Calculated properties

crystal; symmetry; case; theory; result; expt.
LaPd₂SbAs; P4/nmm; -; DFT-PBEsol; density of states within about 0.4 eV of the Fermi level 0.367 states/eV per atom; -
LaYN₂; P4/nmm; superlattice with a 4 + 4 repeat; DFT-r2SCAN; volume 17 Å³/atom; -
Fe₂Co₄AlGa; P4/nmm; superlattice with a 2 + 2 repeat; WC; "density of states within about 0.4 eV of the Fermi level 0.509 states/eV per atom; spin polarisation near the Fermi level -14.25 %; largest spin moment on one atom 2.664 μB"; -
ordered Hf₀.₅Zr₀.₅Ge₂; C2/m; superlattice with a 2 + 2 repeat; DFT-PBEsol; formation energy -0.6 eV/atom; -
NbPt₂; Immm; -; SevenNet-0 (machine-learned potential); formation energy -0.7 eV/atom; -
Co₂C; Pnnm; -; DFT-PBEsol; formation energy 0.0 eV/atom; formation enthalpy 16.7 kJ/mol (298 K)
ordered Mo₀.₅W₀.₅B₂; R3m; superlattice with a 1 + 1 repeat; SevenNet-l3i5 (machine-learned potential); "shear modulus (Hill average) 133.7 GPa; Young's modulus (Hill average) 353.6 GPa; highest zone-centre vibration of the computed cell 750.2 cm⁻¹; Poisson's ratio (Hill average) 0.323; longitudinal speed of sound in a polycrystal 7.275 km/s; transverse speed of sound in a polycrystal 3.722 km/s"; -
NaAgCdSe₂; P3m1; -; DFT-PBEsol; "elastic constant C44 8.99 GPa; Poisson's ratio (Hill average) 0.329; longitudinal speed of sound in a polycrystal 2.998 km/s; transverse speed of sound in a polycrystal 1.515 km/s; elastic Debye temperature 176.6 K"; -